Calculated properties

PBEsol on HSE06 geometries gives an O vacancy (charge +2; 5.1 Å into the amorphous Al2O3 from the interface; nearest its centre are O at 1.5 Å, Al at 1.9 Å and Al at 2.1 Å) in a stack of non-crystalline HfO2 layer over a non-crystalline Al2O3 underlayer (remark: atoms' shifts narrowly missed their lab check; one small model of the interface; includes a wider rearrangement of the stack) a defect-induced initial-state O 1s CLS of a single atom at 1.5 Å from the centre of the defect of 1.51 eV, a defect-induced initial-state Al 2p CLS of a single atom at 1.9 Å from the centre of the defect of 0.75 eV, a defect-induced initial-state Al 2p CLS of a single atom at 2.1 Å from the centre of the defect of 1.00 eV, a defect-induced initial-state O 1s CLS of a single atom at 2.4 Å from the centre of the defect of 1.26 eV, an initial-state ΔBE(O 1s) due to the defect (single atom, lower ΔBE of 2 site types 2.5 Å from defect center) of 0.56 eV and an initial-state O 1s core-level shift (CLS) in binding energy due to the defect for a single atom at 2.5 Å from its centre (higher in value of 2 inequivalent sites there) of 1.52 eV.

LAK on r²SCAN geometries gives a Zn atom (bonded to 3 O and 1 H; to 3 O without the defect; 1.73 Å from the defect) at an O vacancy holding one H (charge -1; as H on metal; the missing O was bonded to 4 Zn; nearest metals Zn at 1.6 Å, Zn at 1.7 Å, Zn at 1.7 Å, Zn at 2.2 Å and Zn at 3.5 Å) in amorphous ternary oxide containing gallium and zinc in a mole ratio of 1 to 5 (remark: such values missed their lab check; a learned potential made the glass; metals trap two of the electrons, and in HSE06 such forms are almost never as stable as charge +1) a ⁶⁷Zn NMR quadrupolar coupling parameter C_Q of -17.7 MHz.

DFT (r2SCAN) gives interstitial calcium atom at a pure-edge Lomer dislocation in Si in Fd-3m (Burgers vector 1/2⟨110⟩, line along ⟨110⟩, glide plane (001), core structure: 5/7 ring, one defect per 15.4 Å of line) (remark: this method missed its lab check; the crystal between the cell's cores is strongly sheared) a binding energy to the dislocation in charge state +2 (positive = attractive) of 2.53 eV and a binding energy to the dislocation in charge state +1 (positive = attractive) of 2.64 eV.

r²SCAN on HSE06 geometries gives a C–Ti defect pair (CO–TiHf) in baddeleyite-type HfO2 (charge +1, spin 1/2, on the O site with 3 Hf at a mean 2.08 Å, about C1 symmetry, nucleus: O with 1 C at 1.39 Å, 1 Ti at 2.06 Å and 2 Hf at 2.34 to 2.56 Å, 1.39 Å from the atom with the most spin) (remark: this charge is never the stable one; in a test radical the isotropic part was over 25% off the all-electron value) a ¹⁷O A_iso of -24.6 MHz and a ¹⁷O anisotropic HFCC A_aniso (A∥ = A_iso + 2A_aniso) of -16.9 MHz.

DFT (r2SCAN) gives an O atom (bonded to 1 In and 2 Ga; to 2 In and 2 Ga without the defect; 3.70 Å from the defect) at interstitial H (charge +1; as a hydroxyl; nearest metals Ga at 2.4 Å, In at 2.6 Å, In at 2.7 Å, In at 2.9 Å and In at 3.1 Å) in amorphous ternary oxide containing indium and gallium in a mole ratio of 3 to 1 (remark: such values missed their lab check; a learned potential made the glass) a C_Q(¹⁷O) of 4.69 MHz and a η (EFG) of 0.85.

HISS predicts that N on O's site in ZrSiO4 in I41/amd (net spin 0 μB at charge +1 and 1 μB at charge 0) (remark: one charge is never the lowest (negative U); the same atoms are lower as another defect; a lower electronic state was found; such values missed their lab check) has a vertical PL energy, conduction band electron captured by the defect at q = +1 of 0.39 eV and a vertical hole photoionization energy of the defect in charge state +1 of 7.03 eV.

HSE06 ΔSCF predicts that a Hf atom (bonded to 5 O at 1.94 to 2.29 Å and 1 N at 2.19 Å; 1.7 Å into the amorphous HfO2 from the SiO2/HfO2 interface nearest the channel's upper face) in a stack of HfO2/nitrided-SiO2 gate stack on Si(001) (remark: atoms' shifts narrowly missed their lab check; one small model of the interface; a final state kept from drawing electrons into an empty level; the frozen core made Hf's shifts 21% too large in test molecules) has a Hf 4f BE shift (reference: mean peak position inside the amorphous HfO2 film) of -0.11 eV.

DFT (r2SCAN) predicts that interstitial B in TaSi2 in P6222 (most stable site, B next to 4 Si and 4 Ta) has a shortest B-Si interatomic distance of 2.01 Å, a shortest B-Ta interatomic distance of 2.61 Å and a distance from B to the nearest ideal Si lattice site of 1.71 Å.

PBEsol on rescaled r²SCAN geometries gives (001) cleavage with S replacing Si atoms at the fracture plane in MoSi2 in I4/mmm (C11b-type structure, S coverage 2.44 nm⁻² (1 per 4 in-plane primitive cells), neutral supercell, cut across a 1.33 Å interplanar gap, both faces Si-terminated) (remark: not checked against measurements) a change in rigid work of separation per S atom relative to the pure crystal of -2.25 eV, a maximum traction under rigid separation (estimated at the r2SCAN peak-traction opening) of 31.2 GPa and a relative change in peak traction compared with the pure crystal, estimated at the r2SCAN peak opening of -12.9 %.

PBEsol on rescaled r²SCAN geometries gives an isolated 0.22 nm thick (100) slab of TaN in Fm-3m (1 monolayer) (remark: not checked against measurements) an excess energy with respect to bulk at 0 K of 1.166 eV/atom and an excess energy normalized by the nominal surface area at 0 K of 1.95 J/m2.

DD-PBE0 on HSE06 geometries predicts that a Ge–vacancy defect pair (GeAl–VAl) in alpha-Al2O3 in R-3c (charge -1, spin 1/2, about C1 symmetry, nucleus: Ge with 6 O at 1.84 to 1.95 Å, part of the defect, 7.94 Å from the atom with the most spin) has a C_Q(⁷³Ge) of -8.53 MHz and a net spin within the atom's Voronoi cell of 0.000 electrons.

TASK gives a Si vacancy near the SiO2/4H-SiC(1-100) interface (at a depth of 5.5 Å in the 4H-SiC from interface 1, site bound to 4 C) (remark: one site in one model; the defect moves or rebonds away from this site; the same calculation in HSE06 missed its lab check) an E(+2/+1) − E_V in terms of the 4H-SiC valence band edge of 1.00 eV, an E(+1/0) − E_V in terms of the 4H-SiC valence band edge of 1.90 eV and an E(0/-1) − E_V in terms of the 4H-SiC valence band edge of 1.00 eV.